Calculated properties

Substitutional Cd on the Sn site (Cd_Sn) in tetragonal intermetallic Ca₃Ir₄Sn₄ [I-42m, No. 121] (substituted fraction x = 1/12) was studied in MACE-MPA-0 (machine-learned potential), where its substitution energy equals 1.18 eV. tetragonal SmTiGe (samarium titanium germanide) [I4/mmm, No. 139] was studied in PBEsol+DMFT, where its largest lasting magnetic moment of any d shell in the paramagnetic regime equals 0.471 μ_B, its maximum instantaneous local moment of a d shell equals 1.680 μ_B and its QP mass enhancement equals 1.255.